First-principles data

Q: What does r2SCAN give for PuTi2O6 (space group C2/m)?
A: The μ_0M_s is 0.42 T.